Compound & Symmetry & System & Functional & Remark & Result & experimental value \\
\hline
rhombohedral Al$_4$C$_3$ & R$\bar{3}$m, #166 & - & PBEsol & - & calculated band gap 1.25 eV & band gap = 2.0 eV (approximate value) \\
Hf$_2$CrN & R$\bar{3}$m, #166 & - & r²SCAN-L & - & density of states within about 0.2 eV of the Fermi level 0.983 states/eV per atom; mean Fermi velocity 2.606 10⁵ m/s; spin polarisation near the Fermi level -16.91 %; largest spin moment on one atom 3.272 μB & - \\
Ba$_2$HfTiRh$_2$P$_4$ & C222, #21 & - & PET-OMAD-S (machine-learned potential) & - & volume 20.6 Å³ per atom & - \\
PtTeO$_3$ & P2$_1$/m, #11 & - & rVV10 & - & bulk modulus 44 GPa & - \\
YScB$_4$ & P6/mmm, #191 & - & PBEsol & - & bulk modulus 185 GPa & - \\
Zn4SSe3 & I-42m & +2% uniaxial strain along [001], other dimensions held & r2SCAN & - & energy relative to the unstrained cell 2.543 meV/atom; uniaxial stress, positive in tension 1.843 GPa & - \\
Al$_2$NP & Pmm2, #25 & - & PBEsol & - & lowest optical phonon at the zone centre (negative if imaginary) 101.2 cm⁻¹ & - \\
LaTi2CoPd & I4mm & - & HSE06 & without LO-TO splitting & highest zone-center phonon frequency 275 cm⁻¹ & - \\
Ti4CrC4 & I4/m & - & HSE06 & - & lowest optical phonon at the zone centre (negative if imaginary) 200.1 cm⁻¹ & - \\
Zr$_2$AuGa & Pmm2, #25 & - & HSE12s+SOC & - & calculated band gap 0.00 eV & - \\
Y$_4$PSb$_3$ & Cmmm, #65 & - & PBEsol & - & volume 26.9 Å³ per atom & - \\
FeCuN & P4/nmm, #129 & - & r2SCAN & - & volume 10.3 Å³ per atom & - \\
MnWV$_4$ & F$\bar{4}$3m, #216 & - & MACE-MPA-0 (machine-learned potential) & - & bulk modulus 153 GPa & - \\
Na$_4$AuBr$_2$Cl & P2/m, #10 & - & PBEsol & - & hole mass (harmonic mean over directions) 0.736 m_e; shear modulus (Hill average) 11.41 GPa; Young's modulus (Hill average) 29.14 GPa; Poisson's ratio (Hill average) 0.277; longitudinal speed of sound in a polycrystal 3.044 km/s & - \\
WMoAgAl$_9$ & P312, #149 & - & PBEsol & - & density of states within about 0.4 eV of the Fermi level 0.450 states/eV per atom; shear modulus (Hill average) 50.08 GPa; Young's modulus (Hill average) 133.2 GPa; elastic constant C11 171.9 GPa; elastic constant C12 126.9 GPa; elastic constant C13 79.82 GPa & - \\
CdHgS2 & P3m1 & - & LDA & - & formation energy -0.49 eV per atom & - \\
K$_2$Li$_4$PSb & Pmm2, #25 & - & optPBE-vdW & - & lowest optical phonon at the zone centre (negative if imaginary) 61.53 cm⁻¹ & - \\
Ga$_3$P$_2$As & P3m1, #156 & (0001) biaxial strain, ε = +1.5% & r²SCAN-L & - & energy relative to the unstrained cell 8.722 meV/atom; mean in-plane stress, positive in tension 2.595 GPa & - \\
RuCuZnSn & F$\bar{4}$3m, #216 & - & HSEsol & doubtful: differences from other cells or methods may come from unequal k-meshes, smearings or other settings; without LO-TO splitting & highest zone-center phonon frequency 198 cm⁻¹ & - \\
TaNb$_6$Au & Pm$\bar{3}$, #200 & - & BEEF-vdW & - & volume 18.3 Å³ per atom & - \\
SrLaNO & R3m, #160 & - & PBEsol & - & formation energy -2.10 eV per atom & - \\
SbSeH & P$\bar{1}$, #2 & - & HSEsol & - & density of states within about 0.2 eV of the Fermi level 0.237 states/eV per atom & - \\
SrLaCo$_2$N$_2$ & P$\bar{4}$m2, #115 & constrained to the SrLaRh$_2$N$_2$ lattice & LDA & - & net magnetic moment 0.05 μB per atom & - \\
YInS$_3$ & R3c, #161 & - & SevenNet-0 (machine-learned potential) & - & bulk modulus 70 GPa & - \\
MgCu$_2$O$_4$ & Pmna, #53 & - & r²SCAN+D4 & - & calculated smallest direct gap 1.143 eV & - \\
Hf3ZrO8 & P-4m2 & -1.5% biaxial strain in the (100) plane & PBEsol & - & lowest optical phonon at the zone centre (negative if imaginary) 32.47 cm⁻¹ & - \\
ScHfZnIn & P4mm, #99 & - & PBEsol & - & bulk modulus 95 GPa & - \\
TiSn$_2$Se$_6$ & C2/m, #12 & (001) biaxial strain, ε = -2% & r²SCAN+rVV10 & - & longest distance from Sn to its first shell of neighbours 2.761 Å & - \\
Mg$_2$Cd$_2$HgTe$_5$ & R3m, #160 & pressure: 3 GPa & HSE06 & - & lowest optical phonon at the zone centre (negative if imaginary) 17.70 cm⁻¹ & - \\
LaZn & Pm$\bar{3}$m, #221 & constrained to the LuZn lattice & r²SCAN+SOC & - & density of states within about 0.2 eV of the Fermi level 0.807 states/eV per atom; mean Fermi velocity 5.602 10⁵ m/s & - \\
In$_2$Ga$_3$AsSb$_4$ & Imm2, #44 & - & PET-OMat-S (machine-learned potential) & - & volume 31.2 Å³ per atom & - \\
AlSiTe$_3$ & P$\bar{3}$1m, #162 & constrained to the InSiTe$_3$ lattice & HSE06 & - & calculated band gap 1.59 eV & - \\